- 4H-SiC (P63mc), vanadium (V, which isn't a vacancy) on Si's site next to a vacancy of Si, 4H polytype, charge -2, spin 1/2, on the hexagonal site of Si and the quasi-cubic site of Si, about C1 symmetry, nucleus: Si with 4 C at 1.82 to 1.91 Å, 1.82 Å from the atom with the most spin: HSE06 (remark: the ground state is unsure; the isotropic part lacks core polarization) principal ²⁹Si hyperfine value (smallest in size) 27.3 MHz, principal ²⁹Si hyperfine value (middle in size) 28.1 MHz, principal ²⁹Si hyperfine value (largest in size) 30.0 MHz
- β-Si₃N₄(0001) with surface densities of 6.0 nm⁻² for NH₂ and 6.0 nm⁻² for NH, band of the twist of NH2 bonded to Ru and Si (mixed with the rock of CH3 bonded to C; 2 modes per cell) at the reacting site after the step Ru(dmbd)(CO)3 → Ru(dmbd)(CO)2* + CO (dmbd = 2,3-dimethylbutadiene), 1.5 nm² surface cell: r2SCAN+rVV10 (remark: such values missed their lab check in r2SCAN+rVV10; the product may have lower forms) harmonic wavenumber of the band's lowest mode 1018 cm-1, harmonic wavenumber of the band's highest mode 1022 cm-1
- amorphous 5:1:3 indium-gallium-zinc oxide, In atom (with a share of the trapped electrons; neighbours O at 2.12, 2.18, 2.30 and 2.52 Å; nearest metal Zn at 3.11 Å; 3.77 Å from the defect) at interstitial H (charge -1; as a hydroxyl; nearest metals Zn at 2.5 Å, Zn at 2.8 Å, In at 2.8 Å, In at 2.8 Å and Zn at 2.8 Å): r2SCAN ΔSCF (remark: not checked against measurements; a learned potential made the glass; it may ionize in a larger cell; metals trap two of the electrons, and in HSE06 such forms are almost never as stable as charge +1; includes a lasting rearrangement of the glass; without the cell's charged background, about 0.2 eV higher per unit of positive charge) core-level In 3d binding-energy shift (relative to its element's mean in the defect-free film) -0.93 eV
- polar orthorhombic (Pca21) Hf0.5Zr0.5O2 with La on 6.25% of the cation sites, Gd on 6.25% of the cation sites and compensating vacancies on 3.12% of the O sites, stress-free, one quasi-random Hf14Zr14La2Gd2O62 cell, lowest unconstrained path found for polarization reversal in 32 formula units: LDA (remark: not checked against measurements) switching barrier 76.8 meV per formula unit
- clean (111) surface of iridium, band of the Ir-H stretch of IrH bonded to 9 Ir and Si (one mode per cell) at the reacting site after the step SiH3* → SiH2* + H* (earlier: SiH4 dissociates at its bond to H), 1.0 nm² surface cell: r2SCAN+rVV10 (remark: not checked against measurements; one H had left the Si atom beforehand, which the equation doesn't show; the product may have lower forms) infrared intensity (per cell, field normal to the surface) 0.8 km/mol
- diamond(111), with one H on each top C atom, after adsorbing 2.3 H per nm², 0.88 nm² cell: r2SCAN+rVV10 (remark: a rebuilt layer, which a real surface needn't reach; this method missed its lab check on level shifts) shift of the vacuum level from the unmodified surface (against the potential deep in the slab) -0.09 eV
- cluster of 3 antimony atoms on the otherwise adsorbate-free (110) face of rutile TiO₂, adsorption only, no surface reaction: rev-vdW-DF2 (remark: the same calculation in r2SCAN+rVV10 missed its lab check; depends on the slab's thickness) energy of the heaped or upright form less the flat-lying form 1.00 eV
- amorphous WO3, reaction W-O + HCl → W-Cl + H-O of one molecule with one W-O bond, at one 1.93 Å bond picked as typical, with the attacked W bonded to 6 O, and the leaving O to 2 W at an angle of 109° to the bond: PBE0-D3(BJ) on r2SCAN+rVV10 geometries (remark: not checked against measurements; a learned potential made the glass; its cells are open ones, with large voids; the search is unsure in glasses with a metal) energy of the molecule beside the bond before it reacts (relative to the free gas and the empty glass) -0.47 eV